Calculated properties

B on Si's site near the interface of Si4O5N2 on Si(001), 1.5 Å into the amorphous Si4O5N2 from interface 2, at a site bonded to 1 N + 3 O by TASK (remark: one site in one model; shallow levels aren't counted) -> stable charge state throughout the Si band gap -1 e
O vacancy with 2 N in place of 2 O beside it near the interface of HfO2 on Si(001), 0.3 Å into the amorphous HfO2 from interface 1, the upper (001) face of Si against HfO2 by HSE06 hybrid DFT (remark: one site in one model; shallow levels aren't counted; the defect moves or rebonds away from this site; includes a wider rearrangement of the stack) -> stable charge state throughout the Si band gap 0.00 e
complex of hydrogen with silicon-site boron close to where Si3N4 meets (001)-oriented Si, 3.8 Å into the Si from interface 1 by r2SCAN meta-GGA (remark: one site in one model; shallow levels aren't counted) -> stable charge state throughout the Si band gap 0.00 e
regular Si-Si bond with added H and OH near the interface of SiO2 on Si(001), 0.2 Å into the amorphous SiO2 from interface 2 by HISS (remark: one site in one model; shallow levels aren't counted; a lower structure may be missing; its depth differs with its charge) -> stable charge state throughout the Si band gap 0.00 e
Hf on Si's site near the interface of Hf0.5Zr0.5O2/SiO2 on Si(001), 1.5 Å into the amorphous SiO2 from interface 2, the first interface of SiO2 with Hf0.5Zr0.5O2, at a site bonded to 4 O by HISS (remark: one site in one model; shallow levels aren't counted) -> stable charge state throughout the Si band gap 0.00 e
interstitial O near the interfaces of the HfO2/SiO2 stack on Si(001), 2.0 Å into the amorphous SiO2 from interface 2, the first interface of SiO2 with HfO2, bonded to 2 Hf + 1 Si at charge -2 by r2SCAN meta-GGA (remark: one site in one model; shallow levels aren't counted; the defect moves or rebonds away from this site) -> stable charge state throughout the Si band gap -2 e
near-interface Si dangling-bond defect in Al2O3/Si(001) (three Si neighbors) after substitution of Sb for the undercoordinated atom, 0.9 Å into the Si from interface 1, the upper (001) face of Si against Al2O3 by r2SCAN meta-GGA (remark: one site in one model; shallow levels aren't counted) -> stable charge state throughout the Si band gap 0.00 e